At the DFT-r2SCAN level, RbCON4H (001) (P-1) (2 N termination above RbN, from the bulk band edges) shows an EA of 1.06 eV.
At the DFT-HSE06 level, the (110) surface of diamond-cubic Ge (Fd-3m) (ending in half a plane of Ge over Ge, from the bulk band edges) shows an EA of 4.23 eV. Measurements on Ge (cubic, Fd-3m) find an electron affinity of 4 eV.
At the r2SCAN+rVV10 level, AlGaSb2 (001) (P-4m2) (half a plane of Ga termination above Sb, from the bulk band edges) shows an EA of 3.93 eV.
According to DFT-HSE06, CaSrO2 (10-14) (R-3m) (CaSrO2 termination above CaSrO2, from the bulk band edges) has an EA of -0.24 eV.
According to DFT-r2SCAN, Zn2GeAs4 (101) (Pnma) (Zn2As termination above As, from the bulk band edges) has an EA of 3.97 eV.
According to r2SCAN+U, VCaO3 (110) (P-1) (O termination above O and Ca, from the bulk band edges) has an EA of 2.74 eV.
At the DFT-HSE06 level, Ti2YO5 (021) (Pmmn) (O (out of TiO) termination above O, Ti (out of TiO) and O, from the bulk band edges) shows an EA of 4.65 eV.
At the DFT-HSE06 level, the (001) surface plane of silicon dioxide (SiO2) (P21/c) (O termination above SiO, from the bulk band edges) shows an EA of 1.02 eV. In experiments on SiO2 (amorphous), the electron affinity is 0.9 eV (300 K, approximate).